{"formula": "an O vacancy with added N near the interface of amorphous Al2O3 on amorphous SiO2", "case": "1.2 Å into the amorphous Al2O3 from interface 1", "xc": "HISS", "remark": "one site in one model; the glass itself may hold the carrier; includes a wider rearrangement of the stack; the same calculation in HSE06 missed its lab check", "transition level above valence band of amorphous Al2O3 (+3/+2) [eV]": 0.35}